{"formula": "thermal ALD of copper onto Cu(111) with alternating Cu(P(CH3)3)Cp and (CH3)2NNH2 pulses, precursor first", "case": "doses: 10 Pa for 2 s then 100 Pa for 10 s, with 5 s purges", "xc": "a mean-field microkinetic model on RPBE//rev-vdW-DF2 (worse than guessing on published processes)", "remark": "this model missed its lab check; the precursor already loosens a ligand as it lands; the model has no sink for the precursor's carbon, so any that stays limits growth; no growth of Cu; that may be false, as this functional puts deposition too far uphill", "net growth per cycle (GPC) of Cu at 100 °C [atoms/nm²]": 0.00, "net growth per cycle (GPC) of Cu at 200 °C [atoms/nm²]": 0.00, "net growth per cycle (GPC) of Cu at 300 °C [atoms/nm²]": 0.00, "net growth per cycle (GPC) of Cu at 400 °C [atoms/nm²]": 0.00}